Relaxed structures from a DFT study of a neutral Bi atom on Si's site in clean Si(001)-2×1, calculated in a cell of four dimers

They can include metastable forms and reference structures, such as a clean host or a free molecule. Learned potentials proposed many of the starting structures, and made any amorphous part.

A slab (BiH16Si111), relaxed in r2SCAN+rVV10 with the first 32 atoms held:
128
Lattice="10.8716 0 0 0 10.8716 0 0 0 32.5" pbc="T T F"
H 3.276 0.558 6
H 8.711 0.558 6
H 4.878 2.16 6
H 10.314 2.16 6
H 0.558 3.276 6
H 5.994 3.276 6
H 2.16 4.878 6
H 7.596 4.878 6
H 3.276 5.994 6
H 8.711 5.994 6
H 4.878 7.596 6
H 10.314 7.596 6
H 0.558 8.711 6
H 5.994 8.711 6
H 2.16 10.314 6
H 7.596 10.314 6
Si 4.077 1.359 6.968
Si 9.513 1.359 6.968
Si 1.359 4.077 6.968
Si 6.795 4.077 6.968
Si 4.077 6.795 6.968
Si 9.513 6.795 6.968
Si 1.359 9.513 6.968
Si 6.795 9.513 6.968
Si 0 0 8.327
Si 5.436 0 8.327
Si 2.718 2.718 8.327
Si 8.154 2.718 8.327
Si 0 5.436 8.327
Si 5.436 5.436 8.327
Si 2.718 8.154 8.327
Si 8.154 8.154 8.327
Si 1.359 1.359 9.679
Si 6.795 1.359 9.688
Si 4.077 4.077 9.688
Si 9.514 4.075 9.679
Si 1.359 6.795 9.688
Si 6.793 6.796 9.679
Si 4.077 9.513 9.679
Si 9.512 9.513 9.688
Si 2.718 0 11.032
Si 0.001 2.717 11.036
Si 5.436 2.718 11.05
Si 8.154 5.436 11.027
Si 0 8.153 11.05
Si 5.435 8.154 11.036
Si 8.154 0 11.05
Si 2.718 5.436 11.05
Si 4.07 1.352 12.399
Si 9.52 1.364 12.402
Si 1.354 4.07 12.402
Si 6.805 4.086 12.395
Si 4.082 6.802 12.402
Si 9.503 6.785 12.395
Si 1.366 9.52 12.399
Si 6.788 9.507 12.402
Si 0.013 0.01 13.76
Si 2.713 2.708 13.76
Si 8.162 2.73 13.756
Si 5.453 5.448 13.755
Si 10.855 5.423 13.755
Si 8.145 8.142 13.756
Si 2.723 8.164 13.76
Si 5.422 10.862 13.76
Si 1.363 1.359 15.15
Si 6.79 1.366 15.084
Si 4.091 4.077 15.083
Si 9.513 4.072 15.149
Si 1.345 6.795 15.083
Si 6.794 6.8 15.149
Si 4.072 9.512 15.15
Si 9.517 9.506 15.084
Si 8.154 0 16.413
Si 5.438 2.719 16.447
Si 2.718 5.436 16.408
Si 10.869 8.153 16.447
Si 2.718 0 16.525
Si 0.004 2.715 16.523
Si 8.154 5.436 16.514
Si 5.432 8.156 16.523
Si 9.488 1.302 17.823
Si 4.107 1.389 17.847
Si 1.416 4.106 17.822
Si 6.773 4.053 17.842
Si 4.02 6.766 17.822
Si 9.534 6.819 17.842
Si 1.329 9.483 17.847
Si 6.82 9.569 17.823
Si 5.488 0.06 19.214
Si 2.754 2.748 19.21
Si 8.12 2.651 19.174
Si 5.34 5.37 19.174
Si 0.096 5.502 19.174
Si 2.682 8.124 19.21
Si 8.187 8.22 19.174
Si 10.82 10.811 19.214
Si 9.706 3.922 20.309
Si 6.602 6.95 20.309
Si 1.365 1.33 20.449
Si 4.071 9.541 20.449
Si 6.816 1.379 20.7
Si 4.062 4.06 20.701
Si 1.374 6.812 20.701
Si 9.492 9.492 20.7
Si 2.718 0 21.779
Si 0.053 2.665 21.816
Bi 8.153 5.436 21.784
Si 5.383 8.206 21.816
Si 8.154 0 22.095
Si 5.421 2.699 22.116
Si 2.718 5.436 22.095
Si 0.015 8.172 22.115
Si 4.061 1.182 23.321
Si 9.653 1.374 23.325
Si 1.224 4.063 23.338
Si 4.212 6.808 23.338
Si 6.654 9.498 23.325
Si 1.374 9.689 23.321
Si 6.682 4.093 23.594
Si 9.625 6.778 23.594
Si 2.022 2.005 24.033
Si 3.413 8.866 24.032
Si 8.823 3.387 24.12
Si 7.485 7.484 24.12
Si 0.447 0.459 24.778
Si 10.452 4.927 24.838
Si 5.855 5.944 24.838
Si 4.988 10.412 24.778

A slab (BiH16Si111), relaxed in r2SCAN+rVV10 with the first 32 atoms held:
128
Lattice="10.8716 0 0 0 10.8716 0 0 0 32.5" pbc="T T F"
H 3.276 0.558 6
H 8.711 0.558 6
H 4.878 2.16 6
H 10.314 2.16 6
H 0.558 3.276 6
H 5.994 3.276 6
H 2.16 4.878 6
H 7.596 4.878 6
H 3.276 5.994 6
H 8.711 5.994 6
H 4.878 7.596 6
H 10.314 7.596 6
H 0.558 8.711 6
H 5.994 8.711 6
H 2.16 10.314 6
H 7.596 10.314 6
Si 4.077 1.359 6.968
Si 9.513 1.359 6.968
Si 1.359 4.077 6.968
Si 6.795 4.077 6.968
Si 4.077 6.795 6.968
Si 9.513 6.795 6.968
Si 1.359 9.513 6.968
Si 6.795 9.513 6.968
Si 0 0 8.327
Si 5.436 0 8.327
Si 2.718 2.718 8.327
Si 8.154 2.718 8.327
Si 0 5.436 8.327
Si 5.436 5.436 8.327
Si 2.718 8.154 8.327
Si 8.154 8.154 8.327
Si 1.359 1.359 9.681
Si 6.795 1.359 9.688
Si 4.077 4.077 9.683
Si 9.513 4.077 9.682
Si 1.359 6.795 9.688
Si 6.795 6.795 9.681
Si 4.077 9.513 9.682
Si 9.513 9.513 9.686
Si 2.717 0 11.037
Si 8.155 -0.001 11.047
Si 0 2.717 11.037
Si 5.433 2.72 11.044
Si 2.72 5.433 11.044
Si 8.154 5.437 11.037
Si -0.001 8.155 11.047
Si 5.437 8.154 11.037
Si 4.071 1.358 12.398
Si 9.518 1.362 12.402
Si 1.358 4.071 12.397
Si 6.796 4.083 12.398
Si 4.083 6.796 12.398
Si 9.508 6.792 12.401
Si 1.362 9.518 12.401
Si 6.792 9.508 12.401
Si 0.004 0.004 13.765
Si 5.431 0.001 13.752
Si 2.706 2.706 13.762
Si 8.156 2.726 13.752
Si 0.001 5.431 13.752
Si 5.444 5.444 13.762
Si 8.146 8.146 13.764
Si 2.726 8.156 13.752
Si 1.355 1.355 15.148
Si 6.799 1.359 15.099
Si 4.074 4.074 15.094
Si 9.515 4.079 15.119
Si 1.359 6.799 15.099
Si 6.794 6.795 15.147
Si 4.079 9.515 15.119
Si 9.51 9.51 15.106
Si 5.435 2.719 16.444
Si 2.719 5.435 16.444
Si 8.152 0 16.458
Si 10.847 2.714 16.5
Si 8.179 5.44 16.499
Si 0 8.152 16.458
Si 5.44 8.179 16.499
Si 2.714 10.847 16.5
Si 4.118 1.343 17.813
Si 6.813 4.036 17.811
Si 1.343 4.118 17.813
Si 4.036 6.813 17.811
Si 9.484 1.331 17.855
Si 9.539 6.823 17.857
Si 1.331 9.483 17.855
Si 6.822 9.539 17.857
Si 2.629 2.629 19.072
Si 5.555 5.555 19.061
Si 5.459 0.016 19.224
Si 8.112 2.67 19.227
Si 0.016 5.459 19.224
Si 2.67 8.112 19.227
Si 8.214 8.214 19.226
Si 10.832 10.832 19.218
Si 1.337 1.338 20.498
Si 9.499 4.063 20.482
Si 6.84 6.84 20.508
Si 4.063 9.499 20.482
Si 6.811 1.305 20.688
Bi 4.102 4.102 20.719
Si 1.305 6.812 20.688
Si 9.529 9.529 20.696
Si 10.87 2.729 21.816
Si 8.156 5.419 21.822
Si 5.419 8.157 21.823
Si 2.728 10.87 21.816
Si 10.858 8.172 22.107
Si 8.172 10.858 22.107
Si 5.585 2.554 22.274
Si 2.554 5.585 22.274
Si 9.524 1.514 23.349
Si 9.369 6.777 23.345
Si 6.778 9.369 23.346
Si 1.513 9.524 23.349
Si 3.918 1.313 23.392
Si 1.313 3.918 23.393
Si 6.992 4.078 23.403
Si 4.078 6.992 23.403
Si 0.705 0.704 24.047
Si 10.148 4.732 24.101
Si 6.115 6.115 24.068
Si 4.732 10.148 24.1
Si 2.266 2.266 24.824
Si 7.686 7.686 24.763
Si 8.621 3.146 24.85
Si 3.145 8.621 24.851

A slab (BiH16Si111), relaxed in r2SCAN+rVV10 with the first 32 atoms held:
128
Lattice="10.8716 0 0 0 10.8716 0 0 0 32.5" pbc="T T F"
H 3.276 0.558 6
H 8.711 0.558 6
H 4.878 2.16 6
H 10.314 2.16 6
H 0.558 3.276 6
H 5.994 3.276 6
H 2.16 4.878 6
H 7.596 4.878 6
H 3.276 5.994 6
H 8.711 5.994 6
H 4.878 7.596 6
H 10.314 7.596 6
H 0.558 8.711 6
H 5.994 8.711 6
H 2.16 10.314 6
H 7.596 10.314 6
Si 4.077 1.359 6.968
Si 9.513 1.359 6.968
Si 1.359 4.077 6.968
Si 6.795 4.077 6.968
Si 4.077 6.795 6.968
Si 9.513 6.795 6.968
Si 1.359 9.513 6.968
Si 6.795 9.513 6.968
Si 0 0 8.327
Si 5.436 0 8.327
Si 2.718 2.718 8.327
Si 8.154 2.718 8.327
Si 0 5.436 8.327
Si 5.436 5.436 8.327
Si 2.718 8.154 8.327
Si 8.154 8.154 8.327
Si 1.359 1.359 9.681
Si 6.795 1.359 9.688
Si 4.077 4.077 9.683
Si 9.513 4.077 9.682
Si 1.359 6.795 9.688
Si 6.795 6.795 9.681
Si 4.077 9.513 9.682
Si 9.513 9.513 9.686
Si 2.717 0 11.037
Si 8.155 -0.001 11.047
Si 0 2.717 11.037
Si 5.433 2.72 11.044
Si 2.72 5.433 11.044
Si 8.154 5.437 11.037
Si -0.001 8.155 11.047
Si 5.437 8.154 11.037
Si 4.071 1.358 12.398
Si 9.517 1.362 12.401
Si 1.358 4.071 12.398
Si 6.796 4.083 12.397
Si 4.083 6.796 12.397
Si 9.507 6.792 12.402
Si 1.362 9.518 12.401
Si 6.792 9.508 12.402
Si 0.008 0.008 13.764
Si 2.71 2.71 13.762
Si 8.152 2.722 13.752
Si 5.448 5.448 13.762
Si 10.869 5.428 13.752
Si 8.15 8.15 13.765
Si 2.722 8.152 13.752
Si 5.428 10.869 13.752
Si 1.359 1.359 15.147
Si 6.795 1.355 15.099
Si 4.079 4.079 15.094
Si 9.51 4.075 15.119
Si 1.354 6.795 15.099
Si 6.799 6.799 15.148
Si 4.075 9.51 15.119
Si 9.515 9.516 15.106
Si 5.435 2.719 16.444
Si 2.719 5.435 16.444
Si 8.154 0.002 16.458
Si 10.846 2.714 16.499
Si 8.178 5.439 16.5
Si 0.002 8.154 16.458
Si 5.439 8.178 16.5
Si 2.714 10.846 16.499
Si 4.118 1.341 17.811
Si 6.811 4.036 17.813
Si 1.34 4.118 17.811
Si 4.036 6.811 17.813
Si 9.486 1.331 17.857
Si 9.542 6.822 17.855
Si 1.331 9.486 17.857
Si 6.822 9.542 17.855
Si 2.599 2.599 19.061
Si 5.525 5.525 19.072
Si 5.484 0.042 19.227
Si 8.138 2.695 19.224
Si 0.041 5.484 19.227
Si 2.695 8.138 19.224
Si 8.193 8.193 19.218
Si 10.811 10.811 19.226
Si 1.314 1.314 20.508
Si 9.526 4.091 20.482
Si 6.816 6.816 20.498
Si 4.091 9.527 20.482
Si 6.848 1.342 20.688
Bi 4.052 4.052 20.719
Si 1.342 6.848 20.688
Si 9.496 9.496 20.696
Si 10.869 2.735 21.823
Si 8.156 5.426 21.816
Si 5.425 8.155 21.816
Si 2.735 10.869 21.823
Si 10.853 8.167 22.107
Si 8.167 10.853 22.107
Si 5.6 2.568 22.274
Si 2.568 5.6 22.274
Si 9.657 1.376 23.345
Si 9.501 6.64 23.35
Si 6.64 9.501 23.349
Si 1.377 9.656 23.345
Si 4.076 1.161 23.403
Si 1.161 4.076 23.403
Si 6.842 4.235 23.392
Si 4.235 6.841 23.392
Si 7.449 7.448 24.047
Si 2.04 2.039 24.068
Si 8.878 3.421 24.101
Si 3.422 8.877 24.101
Si 0.469 0.468 24.762
Si 5.886 5.886 24.824
Si 10.405 5.008 24.852
Si 5.009 10.404 24.851

A slab (BiH16Si111), relaxed in r2SCAN+rVV10 with the first 32 atoms held:
128
Lattice="10.8716 0 0 0 10.8716 0 0 0 32.5" pbc="T T F"
H 3.276 0.558 6
H 8.711 0.558 6
H 4.878 2.16 6
H 10.314 2.16 6
H 0.558 3.276 6
H 5.994 3.276 6
H 2.16 4.878 6
H 7.596 4.878 6
H 3.276 5.994 6
H 8.711 5.994 6
H 4.878 7.596 6
H 10.314 7.596 6
H 0.558 8.711 6
H 5.994 8.711 6
H 2.16 10.314 6
H 7.596 10.314 6
Si 4.077 1.359 6.968
Si 9.513 1.359 6.968
Si 1.359 4.077 6.968
Si 6.795 4.077 6.968
Si 4.077 6.795 6.968
Si 9.513 6.795 6.968
Si 1.359 9.513 6.968
Si 6.795 9.513 6.968
Si 0 0 8.327
Si 5.436 0 8.327
Si 2.718 2.718 8.327
Si 8.154 2.718 8.327
Si 0 5.436 8.327
Si 5.436 5.436 8.327
Si 2.718 8.154 8.327
Si 8.154 8.154 8.327
Si 1.359 1.359 9.678
Si 6.795 1.359 9.689
Si 4.077 4.077 9.688
Si 9.512 4.077 9.681
Si 1.359 6.795 9.689
Si 6.795 6.795 9.676
Si 4.077 9.512 9.681
Si 9.513 9.513 9.688
Si 2.716 0.001 11.034
Si 0.001 2.717 11.034
Si 8.151 5.439 11.032
Si 5.438 8.151 11.032
Si 8.155 0 11.05
Si 5.435 2.718 11.05
Si 2.718 5.435 11.05
Si 0 8.155 11.05
Si 4.068 1.353 12.4
Si 9.521 1.365 12.402
Si 1.353 4.068 12.401
Si 6.799 4.088 12.398
Si 4.088 6.799 12.398
Si 9.503 6.79 12.398
Si 1.365 9.521 12.401
Si 6.79 9.503 12.398
Si 0.008 0.008 13.765
Si 2.706 2.706 13.764
Si 8.167 2.738 13.751
Si 5.44 5.44 13.765
Si 10.859 5.427 13.752
Si 8.144 8.144 13.762
Si 2.737 8.167 13.751
Si 5.427 10.859 13.752
Si 6.796 1.365 15.066
Si 4.071 4.071 15.101
Si 9.515 4.081 15.147
Si 1.365 6.796 15.066
Si 6.792 6.792 15.147
Si 4.081 9.515 15.147
Si 9.51 9.511 15.098
Si 1.356 1.357 15.154
Si 8.148 0.022 16.424
Si 5.437 2.698 16.432
Si 2.698 5.438 16.431
Si 0.021 8.149 16.424
Si 10.869 2.721 16.522
Si 8.152 5.438 16.52
Si 5.438 8.152 16.52
Si 2.721 10.869 16.522
Si 9.477 1.337 17.84
Si 4.108 1.379 17.848
Si 6.775 4.022 17.824
Si 1.38 4.109 17.847
Si 4.022 6.775 17.823
Si 9.573 6.814 17.82
Si 1.337 9.477 17.841
Si 6.814 9.573 17.82
Si 5.304 5.304 19.111
Si 8.337 8.337 19.096
Si 5.462 0.025 19.225
Si 8.095 2.659 19.22
Si 2.762 2.763 19.198
Si 0.025 5.462 19.225
Si 2.659 8.095 19.22
Si 10.853 10.854 19.185
Si 1.367 1.37 20.422
Si 9.537 4.01 20.46
Si 4.008 9.538 20.46
Bi 6.831 6.838 20.6
Si 6.775 1.34 20.697
Si 4.069 4.069 20.687
Si 1.34 6.774 20.697
Si 9.567 9.567 20.69
Si 2.675 0.034 21.77
Si 0.032 2.677 21.772
Si 8.159 0.003 22.093
Si 5.428 2.713 22.09
Si 8.37 5.214 22.057
Si 2.712 5.427 22.091
Si 0.003 8.158 22.093
Si 5.208 8.377 22.065
Si 3.901 1.351 23.29
Si 9.533 1.506 23.318
Si 1.351 3.901 23.292
Si 1.505 9.534 23.316
Si 6.887 4.037 23.428
Si 4.038 6.884 23.43
Si 9.425 6.832 23.452
Si 6.836 9.425 23.456
Si 0.713 0.713 24.03
Si 10.214 4.765 24.074
Si 6.114 6.112 24.092
Si 4.771 10.217 24.074
Si 2.278 2.276 24.783
Si 8.651 3.16 24.789
Si 7.684 7.681 24.818
Si 3.163 8.654 24.784

A slab (BiH16Si111), relaxed in r2SCAN+rVV10 with the first 32 atoms held:
128
Lattice="10.8716 0 0 0 10.8716 0 0 0 32.5" pbc="T T F"
H 3.276 0.558 6
H 8.711 0.558 6
H 4.878 2.16 6
H 10.314 2.16 6
H 0.558 3.276 6
H 5.994 3.276 6
H 2.16 4.878 6
H 7.596 4.878 6
H 3.276 5.994 6
H 8.711 5.994 6
H 4.878 7.596 6
H 10.314 7.596 6
H 0.558 8.711 6
H 5.994 8.711 6
H 2.16 10.314 6
H 7.596 10.314 6
Si 4.077 1.359 6.968
Si 9.513 1.359 6.968
Si 1.359 4.077 6.968
Si 6.795 4.077 6.968
Si 4.077 6.795 6.968
Si 9.513 6.795 6.968
Si 1.359 9.513 6.968
Si 6.795 9.513 6.968
Si 0 0 8.327
Si 5.436 0 8.327
Si 2.718 2.718 8.327
Si 8.154 2.718 8.327
Si 0 5.436 8.327
Si 5.436 5.436 8.327
Si 2.718 8.154 8.327
Si 8.154 8.154 8.327
Si 1.359 1.359 9.678
Si 6.795 1.359 9.689
Si 4.076 4.077 9.688
Si 9.513 4.077 9.681
Si 1.359 6.795 9.689
Si 6.794 6.795 9.676
Si 4.077 9.513 9.681
Si 9.513 9.513 9.688
Si 2.717 0.002 11.034
Si 0.001 2.717 11.034
Si 8.151 5.438 11.032
Si 5.438 8.151 11.032
Si 8.155 0 11.05
Si 5.435 2.717 11.05
Si 2.717 5.435 11.05
Si 0 8.155 11.05
Si 4.068 1.353 12.401
Si 9.521 1.365 12.401
Si 1.353 4.069 12.402
Si 6.799 4.086 12.398
Si 4.086 6.799 12.398
Si 9.502 6.791 12.398
Si 1.365 9.521 12.401
Si 6.791 9.502 12.398
Si 0.012 0.012 13.764
Si 2.71 2.71 13.765
Si 8.162 2.73 13.752
Si 5.446 5.446 13.762
Si 10.852 5.423 13.751
Si 8.149 8.149 13.765
Si 2.73 8.162 13.752
Si 5.423 10.852 13.751
Si 6.793 1.353 15.066
Si 4.079 4.079 15.098
Si 9.508 4.075 15.148
Si 1.353 6.794 15.067
Si 6.797 6.797 15.147
Si 4.075 9.508 15.148
Si 9.518 9.518 15.1
Si 1.361 1.361 15.154
Si 8.152 0.02 16.431
Si 5.441 2.697 16.424
Si 2.696 5.441 16.424
Si 0.02 8.153 16.432
Si 10.868 2.721 16.522
Si 8.151 5.438 16.52
Si 5.437 8.151 16.52
Si 2.721 10.869 16.522
Si 9.481 1.338 17.847
Si 4.113 1.381 17.84
Si 6.776 4.017 17.821
Si 1.381 4.113 17.84
Si 4.017 6.775 17.821
Si 9.567 6.815 17.823
Si 1.338 9.481 17.848
Si 6.814 9.567 17.823
Si 5.253 5.252 19.096
Si 8.286 8.286 19.111
Si 5.495 0.059 19.219
Si 2.736 2.736 19.185
Si 8.127 2.693 19.224
Si 0.059 5.495 19.219
Si 2.693 8.127 19.225
Si 10.827 10.827 19.199
Si 1.348 1.351 20.423
Si 9.579 4.053 20.459
Si 4.051 9.582 20.46
Bi 6.75 6.761 20.6
Si 6.815 1.377 20.696
Si 4.023 4.022 20.69
Si 1.377 6.815 20.697
Si 9.521 9.521 20.687
Si 2.684 0.043 21.772
Si 0.04 2.688 21.772
Si 8.163 0.006 22.091
Si 5.431 2.714 22.092
Si 8.372 5.22 22.054
Si 2.714 5.43 22.093
Si 0.004 8.161 22.091
Si 5.211 8.384 22.066
Si 4.057 1.213 23.318
Si 9.688 1.369 23.292
Si 1.212 4.057 23.319
Si 1.367 9.688 23.291
Si 9.552 6.699 23.428
Si 6.707 9.552 23.431
Si 6.758 4.163 23.452
Si 4.162 6.755 23.454
Si 2.006 2.006 24.031
Si 8.823 3.375 24.078
Si 7.476 7.474 24.089
Si 3.373 8.82 24.074
Si 0.442 0.442 24.782
Si 10.43 4.938 24.792
Si 5.907 5.906 24.815
Si 4.937 10.427 24.786

A slab (BiH16Si111), relaxed in r2SCAN+rVV10 with the first 32 atoms held:
128
Lattice="10.8716 0 0 0 10.8716 0 0 0 32.5" pbc="T T F"
H 3.276 0.558 6
H 8.711 0.558 6
H 4.878 2.16 6
H 10.314 2.16 6
H 0.558 3.276 6
H 5.994 3.276 6
H 2.16 4.878 6
H 7.596 4.878 6
H 3.276 5.994 6
H 8.711 5.994 6
H 4.878 7.596 6
H 10.314 7.596 6
H 0.558 8.711 6
H 5.994 8.711 6
H 2.16 10.314 6
H 7.596 10.314 6
Si 4.077 1.359 6.968
Si 9.513 1.359 6.968
Si 1.359 4.077 6.968
Si 6.795 4.077 6.968
Si 4.077 6.795 6.968
Si 9.513 6.795 6.968
Si 1.359 9.513 6.968
Si 6.795 9.513 6.968
Si 0 0 8.327
Si 5.436 0 8.327
Si 2.718 2.718 8.327
Si 8.154 2.718 8.327
Si 0 5.436 8.327
Si 5.436 5.436 8.327
Si 2.718 8.154 8.327
Si 8.154 8.154 8.327
Si 1.359 1.358 9.681
Si 6.794 1.362 9.686
Si 4.08 4.076 9.686
Si 9.509 4.078 9.679
Si 1.359 6.796 9.688
Si 6.796 6.792 9.679
Si 4.075 9.512 9.681
Si 9.514 9.513 9.689
Si 8.155 0.007 11.044
Si 10.864 2.716 11.03
Si 2.725 5.437 11.044
Si 8.156 5.438 11.039
Si 5.434 8.146 11.03
Si 2.716 10.87 11.04
Si 5.434 2.716 11.052
Si 0.002 8.156 11.053
Si 4.069 1.352 12.406
Si 9.519 1.364 12.407
Si 1.353 4.071 12.379
Si 6.8 4.082 12.401
Si 4.082 6.801 12.407
Si 9.51 6.791 12.406
Si 1.364 9.518 12.412
Si 6.789 9.507 12.379
Si 2.683 2.704 13.747
Si 0.018 5.434 13.748
Si 8.148 8.167 13.747
Si 5.426 10.841 13.747
Si 0.005 0.008 13.773
Si 8.162 2.732 13.763
Si 5.445 5.44 13.763
Si 2.73 8.163 13.773
Si 6.81 1.322 15.072
Si 4.033 4.087 15.072
Si 9.556 4.068 15.124
Si 1.366 6.798 15.112
Si 6.782 6.833 15.123
Si 9.511 9.514 15.112
Si 1.354 1.355 15.162
Si 4.079 9.513 15.161
Si 5.29 2.573 16.324
Si 8.295 5.578 16.4
Si 0.007 2.719 16.544
Si 2.711 5.433 16.474
Si 0.017 8.171 16.466
Si 5.437 8.161 16.543
Si 2.703 10.856 16.538
Si 8.151 10.865 16.473
Si 4.068 1.349 17.885
Si 9.524 1.294 17.863
Bi 6.765 4.048 17.896
Si 1.385 4.102 17.873
Si 4.013 6.806 17.862
Si 9.577 6.859 17.887
Si 1.334 9.487 17.876
Si 6.82 9.538 17.873
Si 5.463 0.015 19.238
Si 2.762 2.771 19.239
Si 0.031 5.455 19.237
Si 8.201 8.211 19.24
Si 10.866 10.833 19.248
Si 2.654 8.119 19.25
Si 8.264 2.513 19.407
Si 5.262 5.577 19.407
Si 1.376 1.377 20.501
Si 9.542 4.076 20.549
Si 4.064 9.501 20.503
Si 6.822 6.861 20.555
Si 1.337 6.772 20.716
Si 9.531 9.527 20.716
Si 6.764 1.288 20.764
Si 4.049 4.084 20.76
Si 2.717 0.002 21.824
Si 8.144 5.43 21.842
Si 0.032 2.716 21.866
Si 5.429 8.188 21.875
Si 5.434 2.715 22.125
Si 10.867 8.147 22.114
Si 2.688 5.437 22.151
Si 8.16 10.841 22.152
Si 1.506 9.515 23.345
Si 3.925 1.345 23.354
Si 9.523 1.5 23.365
Si 1.358 3.925 23.408
Si 6.937 4.076 23.362
Si 9.366 6.779 23.36
Si 4.074 6.942 23.368
Si 6.799 9.362 23.416
Si 0.703 0.691 24.062
Si 10.167 4.727 24.069
Si 6.124 6.126 24.057
Si 4.737 10.169 24.068
Si 2.278 2.244 24.827
Si 8.6 3.162 24.803
Si 7.701 7.669 24.819
Si 3.16 8.61 24.806

A slab (BiH16Si111), relaxed in r2SCAN+rVV10 with the first 32 atoms held:
128
Lattice="10.8716 0 0 0 10.8716 0 0 0 32.5" pbc="T T F"
H 3.276 0.558 6
H 8.711 0.558 6
H 4.878 2.16 6
H 10.314 2.16 6
H 0.558 3.276 6
H 5.994 3.276 6
H 2.16 4.878 6
H 7.596 4.878 6
H 3.276 5.994 6
H 8.711 5.994 6
H 4.878 7.596 6
H 10.314 7.596 6
H 0.558 8.711 6
H 5.994 8.711 6
H 2.16 10.314 6
H 7.596 10.314 6
Si 4.077 1.359 6.968
Si 9.513 1.359 6.968
Si 1.359 4.077 6.968
Si 6.795 4.077 6.968
Si 4.077 6.795 6.968
Si 9.513 6.795 6.968
Si 1.359 9.513 6.968
Si 6.795 9.513 6.968
Si 0 0 8.327
Si 5.436 0 8.327
Si 2.718 2.718 8.327
Si 8.154 2.718 8.327
Si 0 5.436 8.327
Si 5.436 5.436 8.327
Si 2.718 8.154 8.327
Si 8.154 8.154 8.327
Si 1.359 1.357 9.681
Si 6.794 1.362 9.686
Si 4.08 4.076 9.686
Si 9.51 4.078 9.679
Si 1.359 6.796 9.689
Si 6.796 6.791 9.679
Si 4.076 9.513 9.681
Si 9.514 9.513 9.688
Si 8.155 0.007 11.044
Si 10.864 2.716 11.03
Si 2.725 5.437 11.044
Si 8.156 5.438 11.039
Si 5.434 8.146 11.03
Si 2.716 10.87 11.04
Si 5.434 2.716 11.052
Si 0.002 8.156 11.053
Si 4.069 1.352 12.406
Si 9.519 1.364 12.407
Si 1.353 4.072 12.379
Si 6.8 4.082 12.401
Si 4.082 6.801 12.407
Si 9.509 6.792 12.406
Si 1.364 9.518 12.412
Si 6.789 9.506 12.379
Si 2.687 2.709 13.747
Si 0.014 5.43 13.747
Si 8.151 8.172 13.748
Si 5.422 10.837 13.747
Si 0.009 0.012 13.773
Si 8.157 2.728 13.764
Si 5.45 5.444 13.763
Si 2.726 8.159 13.773
Si 6.804 1.316 15.072
Si 4.039 4.093 15.072
Si 9.551 4.064 15.123
Si 1.36 6.793 15.112
Si 6.786 6.838 15.124
Si 9.516 9.519 15.113
Si 1.359 1.361 15.162
Si 4.073 9.508 15.162
Si 5.291 2.573 16.324
Si 8.296 5.577 16.4
Si 0.007 2.72 16.543
Si 2.711 5.433 16.474
Si 0.017 8.171 16.466
Si 5.436 8.161 16.544
Si 2.702 10.857 16.538
Si 8.151 10.865 16.474
Si 9.524 1.295 17.862
Si 4.067 1.35 17.886
Bi 6.766 4.047 17.896
Si 1.384 4.102 17.873
Si 4.011 6.807 17.863
Si 9.577 6.86 17.887
Si 1.333 9.488 17.877
Si 6.819 9.539 17.873
Si 5.489 0.044 19.239
Si 2.733 2.745 19.239
Si 0.058 5.483 19.24
Si 2.679 8.148 19.248
Si 8.173 8.185 19.237
Si 10.837 10.808 19.25
Si 8.295 2.544 19.407
Si 5.231 5.546 19.407
Si 1.347 1.346 20.504
Si 6.793 6.824 20.549
Si 4.094 9.53 20.501
Si 9.579 4.105 20.555
Si 1.373 6.813 20.717
Si 9.49 9.491 20.716
Si 6.801 1.331 20.761
Si 4.006 4.046 20.764
Si 2.72 -0.001 21.824
Si 8.147 5.426 21.842
Si 0.034 2.712 21.875
Si 5.433 8.185 21.866
Si 5.433 2.717 22.126
Si 10.865 8.149 22.114
Si 2.687 5.442 22.153
Si 8.154 10.842 22.151
Si 1.361 9.66 23.345
Si 4.062 1.208 23.355
Si 9.66 1.356 23.368
Si 1.209 4.081 23.417
Si 6.794 4.219 23.362
Si 9.497 6.648 23.36
Si 4.217 6.805 23.366
Si 6.643 9.511 23.408
Si 2.015 2.018 24.069
Si 8.844 3.406 24.058
Si 7.445 7.449 24.07
Si 3.409 8.856 24.063
Si 0.456 0.441 24.807
Si 10.386 4.983 24.819
Si 5.879 5.882 24.804
Si 4.961 10.431 24.826
